Calculated properties

formula & space group & functional & result \\
\hline
Sr2Al3Ge & Pmm2, No. 25 & DFT-r2SCAN & Al 3p orbital occupancy per atom 2.6; DOS-weighted average of E − EF over occupied Al 3p states -2.21 eV; Ge 4s orbital occupancy per atom 1.3; DOS-weighted average of E − EF over occupied Ge 4s states -9.00 eV; Ge 4p orbital occupancy per atom 3.5; DOS-weighted average of E − EF over occupied Ge 4p states -2.62 eV \\
Y4CS & P2/m, No. 10 & DFT-r2SCAN & Y 4d orbital occupancy per atom 2.0; DOS-weighted average of E − EF over occupied Y 4d states -1.98 eV; C 2p orbital occupancy per atom 3.3; DOS-weighted average of E − EF over occupied C 2p states -2.30 eV; S 3p orbital occupancy per atom 4.6; DOS-weighted average of E − EF over occupied S 3p states -5.12 eV \\
Sc5NiIn2 & Pbam & DFT-r2SCAN & Sc 3d orbital occupancy per atom 1.8; DOS-weighted average of E − EF over occupied Sc 3d states -1.44 eV; Ni 3d orbital occupancy per atom 8.8; DOS-weighted average of E − EF over occupied Ni 3d states -2.14 eV; In 5s orbital occupancy per atom 1.3; DOS-weighted average of E − EF over occupied In 5s states -5.92 eV \\
BaCe2NpN5 & Immm, No. 71 & DFT-r2SCAN & Np 6d orbital occupancy per atom 1.8; normalized first moment of the occupied Np 6d projected density of states about the VBM -3.95 eV; Np 5f orbital occupancy per atom 3.8; normalized first moment of the occupied Np 5f projected density of states about the VBM -2.16 eV; N 2p orbital occupancy per atom 3.8; normalized first moment of the occupied N 2p projected density of states about the VBM -2.86 eV \\
MoIr2Zn2 & Cmmm & DFT-r2SCAN & Mo 4d orbital occupancy per atom 5.1; DOS-weighted average of E − EF over occupied Mo 4d states -3.13 eV; Ir 5d orbital occupancy per atom 8.1; DOS-weighted average of E − EF over occupied Ir 5d states -3.13 eV; Zn 3d orbital occupancy per atom 10; DOS-weighted average of E − EF over occupied Zn 3d states -7.36 eV \\
SrMnCl5 & C2/c & r²SCAN+U+rVV10 & Mn 3d orbital occupancy per atom 5.1; normalized first moment of the occupied Mn 3d projected density of states about the VBM -3.46 eV; Cl 3p orbital occupancy per atom 5.6; normalized first moment of the occupied Cl 3p projected density of states about the VBM -1.78 eV \\
Sr2Pd6ZnAs & C2/m & DFT-r2SCAN & Pd 4d orbital occupancy per atom 9.5; DOS-weighted average of E − EF over occupied Pd 4d states -2.72 eV; Zn 3d orbital occupancy per atom 10; DOS-weighted average of E − EF over occupied Zn 3d states -7.08 eV; As 4s orbital occupancy per atom 1.6; DOS-weighted average of E − EF over occupied As 4s states -11.99 eV \\
Ti3Ir2CuGa2Al & Amm2, No. 38 & DFT-r2SCAN & Ga 4s orbital occupancy per atom 1.2; DOS-weighted average of E − EF over occupied Ga 4s states -7.32 eV; Ga 4p orbital occupancy per atom 2.6; DOS-weighted average of E − EF over occupied Ga 4p states -3.64 eV; Al 3p orbital occupancy per atom 2.5; DOS-weighted average of E − EF over occupied Al 3p states -3.67 eV \\
SrP2O6 & P21/c & DFT-r2SCAN & P 3p orbital occupancy per atom 1.1; normalized first moment of the occupied P 3p projected density of states about the VBM -5.21 eV; O 2p orbital occupancy per atom 5.0; normalized first moment of the occupied O 2p projected density of states about the VBM -2.52 eV \\
RhZnGa2 & Cmcm, No. 63 & DFT-r2SCAN & Rh 4d orbital occupancy per atom 8.5; DOS-weighted average of E − EF over occupied Rh 4d states -2.80 eV; Zn 3d orbital occupancy per atom 10; DOS-weighted average of E − EF over occupied Zn 3d states -7.38 eV; Ga 4s orbital occupancy per atom 1.1; DOS-weighted average of E − EF over occupied Ga 4s states -6.57 eV \\
Fe2Pt3Zn & P4/mmm & DFT-r2SCAN & Fe 3d orbital occupancy per atom 6.5; DOS-weighted average of E − EF over occupied Fe 3d states -3.42 eV; Pt 5d orbital occupancy per atom 9.1; DOS-weighted average of E − EF over occupied Pt 5d states -3.69 eV; Zn 3d orbital occupancy per atom 10; DOS-weighted average of E − EF over occupied Zn 3d states -7.47 eV \\
vanadium monoxide & Pmmn, No. 59 & r²SCAN+U & V 3d orbital occupancy per atom 3.6; normalized first moment of the occupied V 3d projected density of states about the VBM -1.62 eV; O 2p orbital occupancy per atom 5.1; normalized first moment of the occupied O 2p projected density of states about the VBM -5.77 eV \\
FePd3 & Pmmn & DFT-r2SCAN & Fe 3d orbital occupancy per atom 6.3; DOS-weighted average of E − EF over occupied Fe 3d states -3.88 eV; Pd 4d orbital occupancy per atom 9.4; DOS-weighted average of E − EF over occupied Pd 4d states -2.91 eV \\
Cs3TlO2 & Pmmn, No. 59 & r²SCAN+rVV10 & Cs 5p orbital occupancy per atom 5.9; normalized first moment of the occupied Cs 5p projected density of states about the VBM -8.51 eV; Tl 6s orbital occupancy per atom 1.6; normalized first moment of the occupied Tl 6s projected density of states about the VBM -4.67 eV; Tl 6p orbital occupancy per atom 1.2; normalized first moment of the occupied Tl 6p projected density of states about the VBM -1.45 eV \\
ThRu3B2 & P6/mmm & DFT-r2SCAN & B 2p orbital occupancy per atom 2.3; DOS-weighted average of E − EF over occupied B 2p states -3.74 eV \\
C11H12Cl2N2S2 & Fdd2, No. 43 & r²SCAN+rVV10 & S 3p orbital occupancy per atom 3.8; normalized first moment of the occupied S 3p projected density of states about the VBM -2.75 eV; Cl 3p orbital occupancy per atom 5.7; normalized first moment of the occupied Cl 3p projected density of states about the VBM -0.57 eV \\